InGaZnO4 with an amorphous structure, Ga atom (bonded to 4 O; 3.28 Å from the defect) at interstitial H (charge -1; as H on metal; nearest metals Zn at 1.6 Å, Zn at 1.7 Å, In at 3.2 Å, In at 3.2 Å and Ga at 3.3 Å) by r²SCAN (remark: not checked against measurements; a learned potential made the glass; usually not the lowest form at this charge; without the cell's charged background, about 0.2 eV higher per unit of positive charge; with the core hole its sign may differ) → initial-state Ga 1s binding-energy shift (relative to its element's mean in the defect-free film) 0.12 eV, initial-state Ga 1s binding-energy shift (relative to the same atom without the defect) 0.19 eV